First-principles data

CHGNet 0.3.0 (machine-learned potential) predicts that ordered Sc0.5Ga0.25Al0.25N (No. 8) (ε_biax = -4.5% in the (001) plane, all other strains zero) has an energy relative to the unstrained cell of 58.28 meV/atom and a mean in-plane stress, positive in tension of -23.07 GPa.